HSE06 gives PtGeS [Pca2$_{1}$] a computed band gap of 1.42 eV.
r²SCAN gives Bi$_{5}$MgHo$_{3}$ [P6$_{3}$/mcm] a shear modulus of 9 GPa and a Young's modulus of 25 GPa.
r²SCAN gives TaBa$_{2}$O$_{4}$ [Pnma] a volume of 19.4 Å³ per atom.
r²SCAN gives ScRhB$_{2}$O$_{6}$ [R-3] a formation energy of -2.50 eV per atom.